Calculated properties

- a-InZnO (In:Zn = 1:2), O atom (bonded to 4 Zn; 3.45 Å from the defect) at interstitial H (charge -1; as H on metal; nearest metals Zn at 1.7 Å, Zn at 1.8 Å, In at 2.9 Å, Zn at 3.0 Å and Zn at 3.2 Å): HSE06 on r2SCAN geometries (remark: such values missed their lab check; a learned potential made the glass; usually not the lowest form at this charge) C_Q (e²qQ/h) of ¹⁷O 1.65 MHz
- a-In–Ga–Zn–O with cation ratio In:Ga:Zn = 1:4:1, O atom (bonded to 3 Ga; 3.34 Å from the defect) at interstitial H (charge +1; as a hydroxyl; nearest metals Ga at 2.3 Å, Ga at 2.4 Å, Ga at 2.7 Å, Ga at 3.0 Å and Ga at 3.0 Å): LAK on r2SCAN geometries (remark: such values missed their lab check; a learned potential made the glass) C_Q (e²qQ/h) of ¹⁷O 4.67 MHz
- a-InGaO (In:Ga = 1:5), O atom (bonded to 3 Ga at 1.83 to 1.98 Å), undefected host, quenched structure no. 3: HSE06 on r2SCAN geometries (remark: such values missed their lab check; a learned potential made the glass) C_Q (e²qQ/h) of ¹⁷O 4.90 MHz
- amorphous In-Zn oxide (In:Zn = 1:5), O atom (bonded to 2 In and 2 Zn; 3.89 Å from the defect) at interstitial H (charge +1; as a hydroxyl; nearest metals Zn at 2.3 Å, Zn at 2.4 Å, Zn at 2.5 Å, Zn at 2.6 Å and Zn at 3.1 Å): LAK on r2SCAN geometries (remark: such values missed their lab check; a learned potential made the glass) C_Q (e²qQ/h) of ¹⁷O 2.18 MHz
- a-GaZnO (Ga:Zn = 1:2), O atom (bonded to 1 Ga and 3 Zn; 3.44 Å from the defect) at interstitial H (charge -1; as a hydroxyl; nearest metals Zn at 2.4 Å, Zn at 2.4 Å, Ga at 2.5 Å, Zn at 2.9 Å and Zn at 3.1 Å): HSE06 on r2SCAN geometries (remark: such values missed their lab check; a learned potential made the glass; metals trap two of the electrons, and in HSE06 such forms are almost never as stable as charge +1; includes a lasting rearrangement of the glass; the sign means little, as η is near 1) C_Q (e²qQ/h) of ¹⁷O 2.63 MHz
- a-GaZnO (Ga:Zn = 1:1), O atom (bonded to 2 Ga and 1 Zn; 3.49 Å from the defect) at interstitial H (charge -1; as H on metal; nearest metals Zn at 1.6 Å, Zn at 1.7 Å, Ga at 2.8 Å, Ga at 3.3 Å and Zn at 3.4 Å): LAK on r2SCAN geometries (remark: such values missed their lab check; a learned potential made the glass; usually not the lowest form at this charge; includes a lasting rearrangement of the glass) C_Q (e²qQ/h) of ¹⁷O 4.26 MHz
- a-In–Ga–Zn–O with cation ratio In:Ga:Zn = 2:1:3, O atom (bonded to 1 In, 1 Ga and 2 Zn; 3.20 Å from the defect) at an O vacancy (charge 0; the missing O was bonded to 2 In, 1 Ga and 1 Zn; nearest metals In at 2.3 Å, In at 2.4 Å, Zn at 2.5 Å, Ga at 3.0 Å and Zn at 3.2 Å): LAK on r2SCAN geometries (remark: such values missed their lab check; a learned potential made the glass) C_Q (e²qQ/h) of ¹⁷O 1.63 MHz
- a-InGaO (In:Ga = 1:2), O atom (bonded to 3 In and 1 Ga; 3.12 Å from the defect) at an O vacancy (charge +2; the missing O was bonded to 2 In and 1 Ga; nearest metals In at 1.6 Å, Ga at 2.6 Å, In at 2.6 Å, Ga at 3.1 Å and Ga at 3.6 Å): r²SCAN (remark: such values missed their lab check; a learned potential made the glass; includes a lasting rearrangement of the glass) C_Q (e²qQ/h) of ¹⁷O -2.67 MHz, quadrupolar asymmetry 0.78
- a-GaZnO (Ga:Zn = 5:1), O atom (bonded to 2 Ga and 1 Zn; 1.90 Å from the defect) at interstitial H (charge -1; as a hydroxyl; nearest metals Ga at 2.3 Å, Ga at 2.3 Å, Zn at 3.0 Å, Ga at 3.0 Å and Ga at 3.1 Å): LAK on r2SCAN geometries (remark: such values missed their lab check; a learned potential made the glass; the structure isn't a minimum in HSE06; metals trap two of the electrons) C_Q (e²qQ/h) of ¹⁷O 5.93 MHz
- amorphous In-Ga-Zn oxide (In:Ga:Zn = 3:1:1), O atom (bonded to 2 In, 1 Ga and 1 Zn; 3.99 Å from the defect) at an O vacancy with one H 3.9 Å away (charge +1; as H on metal; the missing O was bonded to 1 In and 3 Zn; the metals nearest to the vacant site are Zn at 2.0 Å, Zn at 2.1 Å, Zn at 2.4 Å, In at 2.5 Å and In at 3.0 Å): HSE06 on r2SCAN geometries (remark: such values missed their lab check; a learned potential made the glass) C_Q (e²qQ/h) of ¹⁷O 2.38 MHz
- a-In–Ga–Zn–O with cation ratio In:Ga:Zn = 3:2:1, O atom (bonded to 3 In and 1 Ga; 2.31 Å from the defect) at interstitial H (charge +1; as a hydroxyl; nearest metals Ga at 2.4 Å, In at 2.5 Å, In at 2.8 Å, In at 2.9 Å and In at 3.0 Å): HSE06 on r2SCAN geometries (remark: such values missed their lab check; a learned potential made the glass) C_Q (e²qQ/h) of ¹⁷O 4.25 MHz
- amorphous In-Ga-Zn oxide (In:Ga:Zn = 5:1:6), O atom (bonded to 3 In and 1 Zn; 3.67 Å from the defect) at interstitial H (charge -1; as a hydroxyl; nearest metals Zn at 2.6 Å, In at 2.7 Å, Ga at 2.8 Å, Zn at 2.8 Å and In at 2.8 Å): HSE06 on r2SCAN geometries (remark: such values missed their lab check; a learned potential made the glass; it may ionize in a larger cell; metals trap two of the electrons, and in HSE06 such forms are almost never as stable as charge +1) C_Q (e²qQ/h) of ¹⁷O 2.87 MHz
- a-In–Ga–Zn–O with cation ratio In:Ga:Zn = 2:3:1, O atom (bonded to 2 In and 1 Ga at 1.83 to 2.15 Å), undefected host, quenched structure no. 6: HSE06 on r2SCAN geometries (remark: such values missed their lab check; a learned potential made the glass) C_Q (e²qQ/h) of ¹⁷O 5.74 MHz
- a-In–Ga–Zn–O with cation ratio In:Ga:Zn = 2:1:2, O atom (bonded to 2 Ga and 1 Zn at 1.83 to 1.95 Å), undefected host, quenched structure no. 5: HSE06 on r2SCAN geometries (remark: such values missed their lab check; a learned potential made the glass) C_Q (e²qQ/h) of ¹⁷O 3.44 MHz
- a-GaZnO (Ga:Zn = 1:5), O atom (bonded to 3 Zn at 1.90 to 1.94 Å), undefected host, quenched structure no. 7: HSE06 on r2SCAN geometries (remark: such values missed their lab check; a learned potential made the glass) C_Q (e²qQ/h) of ¹⁷O 2.28 MHz
- a-InZnO (In:Zn = 2:1), O atom (bonded to 2 In and 1 Zn; to 2 In and 2 Zn without the defect; 2.88 Å from the defect) at an O vacancy (charge +2; the missing O was bonded to 3 In; nearest metals In at 2.0 Å, In at 2.3 Å, Zn at 3.3 Å, In at 3.3 Å and In at 3.6 Å): LAK on r2SCAN geometries (remark: such values missed their lab check; a learned potential made the glass; the structure isn't a minimum in HSE06; includes a lasting rearrangement of the glass) C_Q (e²qQ/h) of ¹⁷O 4.37 MHz